At the r2SCAN+rVV10 shifted to the HSE06 gap level, CdMnIn4Se8 (space group P-4) shows a RI at 589 nm (polarization ⊥ c) of 2.93 and a n (E ∥ c, λ = 589 nm) of 2.89.
According to DFT (r2SCAN), Sc4CSe (space group C2/c) has a product of resistivity and electron mean free path along the least favourable axis of 52.8 ×10⁻¹⁶ Ω m² and a charge-current spin polarization P_j of -4 %.